Sr3MgSb2O9 in P-3m1 was studied in diffusion Monte Carlo on cohesion (with LDA's fixed nodes), where its DMC cohesive energy equals 5.07 eV/atom.